DFT results

We ran HSE06+D3(BJ) on Nb2ZrSe4Te2 in P-3m1 (remark: doubtful: it includes the strain energy of another functional's geometry) and found that its heat of formation is -0.94 eV per atom.